NbWSiC3 (space group P3m1) by BEEF-vdW => ΔH_f 0.22 eV per atom
Hf4ZrRh (space group P4/mmm) by HSE06 => ΔH_f -0.31 eV per atom
ordered Ga0.5Al0.5BP2 (space group Pm) by SCAN (remark: doubtful: it includes the strain energy of another functional's geometry) => ΔH_f -0.25 eV per atom
ordered In0.2Ga0.8P0.8Sb0.2 (space group R3m) by PBEsol => ΔH_f -0.26 eV per atom
Ba2BiTaO6 (space group C2/m) by r2SCAN => ΔH_f -2.81 eV per atom
In5AlSb6 (space group Pmm2) by PET-OMAD-S (machine-learned potential) => ΔH_f -0.08 eV per atom
SnGeBi2Se5 (space group R3m) by rVV10 => ΔH_f -0.34 eV per atom
Na2BF5 (space group I41/amd) by PET-MAD-S 1.6 (machine-learned potential) => ΔH_f -3.10 eV per atom
Ag4Zn2Al (space group Cmmm) by OFR2 (remark: doubtful: it includes the strain energy of another functional's geometry) => ΔH_f 0.00 eV per atom
Ti5Si (space group Cmmm) by PET-OMAD-S (machine-learned potential) => ΔH_f -0.31 eV per atom
ZrTa3Al2C2 (space group P3m1) by HSE06 (remark: doubtful: it includes the strain energy of another functional's geometry) => ΔH_f -0.70 eV per atom
RaSrPd2O6 (space group P3m1) by HSE06 => ΔH_f -1.39 eV per atom
CuInSn (space group P42/mmc) by r2SCAN => ΔH_f -0.01 eV per atom
In2GeS (space group I-42d) by r2SCAN => ΔH_f -0.35 eV per atom
ordered Ti2Si0.5Sn0.5 (space group C2/m) by r2SCAN => ΔH_f -0.41 eV per atom
In5Ga2N7 (space group I-4m2) by PBEsol+D3(BJ) (remark: doubtful: it includes the strain energy of another functional's geometry) => ΔH_f -0.33 eV per atom
HgCN2 (mercury(II) cyanamide) (space group I-42d) by PET-OMat-S (machine-learned potential) => ΔH_f 0.40 eV per atom; vs measured: HgCN2 (phase not stated): formation enthalpy = 276 kJ/mol (298 K)
HfPt2S6 (space group C2/m) by r²SCAN+D3(BJ) => ΔH_f -0.93 eV per atom
MgY2Al7 (space group P-4m2) by LDA => ΔH_f -0.25 eV per atom
ordered Ba0.25Sr0.75HP (space group Imm2) by r2SCAN => ΔH_f -0.83 eV per atom
SrScSb (space group I4/mmm) by MACE-MPA-0 (machine-learned potential) => ΔH_f -0.80 eV per atom
BaAl2O4 (barium aluminate) (space group Ama2) by PBEsol => ΔH_f -3.09 eV per atom; vs measured: BaAl2O4 (hexagonal, P63): formation enthalpy = -2324.2 kJ/mol (298 K)
Ta2MoB4 (space group Immm) by r²SCAN+SOC => ΔH_f -0.64 eV per atom
HfSnSSe3 (space group Cm) by LDA => ΔH_f -0.96 eV per atom